LDA run on CuNi (C2/m, no. 12), (001) slab, d_slab = 3.8 Å finished: magnetic moment = 0.1 μB per atom
r²SCAN run on VZrN2 (P4/mmm, no. 123) finished: magnetic moment = 0.5 μB per atom
MS1 run on Al3GaFe4 (Pmmm, no. 47) (remark: doubtful: the cells may be in different spin or electronic states, so their differences needn't come from the stated change) finished: magnetic moment = 0.3 μB per atom
r²SCAN run on Sn6Co6Ti (P6/mmm, no. 191) finished: magnetic moment = 0.7 μB per atom
HSE06 run on CoUP2 (P4/nmm, no. 129) finished: magnetic moment = 0.7 μB per atom
HSE06 run on MnZrP (Pnma, no. 62), (010) slab, d_slab = 7.2 Å finished: magnetic moment = 0.9 μB per atom
PBEsol run on ZnPt5Mn2 (Pbam, no. 55) finished: magnetic moment = 1.1 μB per atom
TM run on CuNpCsS3 (Cmcm, no. 63) finished: magnetic moment = 0.5 μB per atom
vdW-DF2 run on GaCoMo (I4mm, no. 107), (100) slab, d_slab = 11.0 Å finished: magnetic moment = 0.2 μB per atom
PBEsol run on Fe7W6 μ phase (remark: doubtful) finished: magnetic moment = 0.3 μB per atom
HLE16 run on pseudobrookite-type iron dititanate, (001) slab, d_slab = 15.0 Å finished: magnetic moment = 0.5 μB per atom
r²SCAN run on BiRuPb2O6 (P21/c, no. 14), (001) slab, d_slab = 16.6 Å (remark: not the ground state) finished: magnetic moment = 0.3 μB per atom